Calculated properties

DFT (r2SCAN) run on β-Si₃N₄, Si-on-N antisite neighboring a vacancy on the N sublattice, on the N site with 3 Si neighbours at a mean 1.73 Å and the N site with 3 Si neighbours at a mean 1.74 Å, net spin 1 μB at charge +1 and 0 μB at charge 0, in a metastable form at charge 0 (remark: from an extrapolated curve; such barriers missed their lab check, and real ones can be far lower) finished: classical barrier to hole trapping by the defect in charge state 0, from configuration-coordinate curves = 0.11 eV
TASK on r2SCAN geometries run on crystalline germanium (Fd-3m) with 6.8×10²⁰ cm⁻³ of arsenic impurities occupying 1.56% of the lattice sites, periodic array of neutral dopants, at the undoped r2SCAN lattice, no spin-orbit coupling, conduction band edge taken at L (remark: not checked against measurements; the sampled k-points may miss some valleys) finished: E_F − E_C = 0.378 eV
DFT (r2SCAN) run on amorphous InGaZnO₄, 24 In atoms, defect-free, quenched sample 8 (remark: not checked against measurements; a learned potential made the glass) finished: standard deviation of the initial-state In 1s core-level shift across atoms = 0.25 eV, min. In 1s ΔE_B (initial state, vs. mean) = -0.56 eV, maximum ΔE_B(In 1s) (initial-state, relative to the atoms' mean) = 0.41 eV
DFT (r2SCAN) run on interstitial H near the interface of amorphous Al2O3 on amorphous InGa3Zn2O8, 1.3 Å into the amorphous InGa3Zn2O8 from interface 2, bonded to 1 O at charge +1, bonded to 1 Ga + 1 In at charge -1 (remark: one site in one model; a metastable level in HSE06; the glass itself may hold the carrier; not converged with the cell's size; its depth differs with its charge; the same calculation in HSE06 missed its lab check) finished: thermodynamic transition level ε(0/-1) relative to the valence band maximum of amorphous InGa₃Zn₂O₈ = 1.13 eV
r2SCAN+rVV10 run on Zn-substituted wurtzite AlN, 6.25% on cation sites, with 2.08% of N sites vacant to compensate, stress-free, one quasi-random Al45Zn3N47 cell (remark: this method missed its lab check) finished: electromechanical coupling coefficient k_t² = 7.6 %
DFT (r2SCAN) run on monoclinic HfO2 (P21/c), interstitial Ta, net spin 0 μB at charge +1 and 1 μB at charge 0 finished: mass-weighted structural difference ΔQ = (Σ m_i ΔR_i²)^½ between charge states +1 and 0 = 5.73 amu^½ Å, maximum displacement of any atom between the q = +1 and q = 0 geometries = 0.44 Å
scalar-relativistic r2SCAN run on an isolated pair of neutral V and Ru atoms, lowest electronic state found, spin-unrestricted finished: expectation value of the S² operator with the atoms 0.25 Å apart = 0.76, expectation value of the S² operator with the atoms 0.3 Å apart = 0.77, expectation value of the S² operator with the atoms 0.35 Å apart = 0.75, expectation value of the S² operator with the atoms 0.4 Å apart = 0.76, expectation value of the S² operator with the atoms 0.45 Å apart = 0.76, expectation value of the S² operator with the atoms 0.5 Å apart = 3.75
binary-encounter-Bethe (BEB) theory on Hartree-Fock orbitals with an ωB97M-V threshold run on gaseous ZnMe(nPr), name: methyl(propyl)zinc (remark: not checked against measurements) finished: total electron-impact ionization cross section Q_ion(70 eV) = 14.1 Å², total electron-impact ionization cross section Q_ion(100 eV) = 13.8 Å², total electron-impact ionization cross section Q_ion(200 eV) = 11.2 Å², total electron-impact ionization cross section Q_ion(500 eV) = 6.85 Å², total electron-impact ionization cross section Q_ion(1000 eV) = 4.27 Å²